Hf$_2$AlGe$_4$ [P-4m2], Nb incorporated on the Hf sublattice (Nb$_{Hf}$), 1 in every 8 substituted by rev-vdW-DF2 (remark: doubtful: it includes the strain energy of another functional's geometry) => substitution energy 0.63 eV
CaAuBi [Cmc21], Pb substituting for Au, 1 in 8 by HSE06 => substitution energy 2.16 eV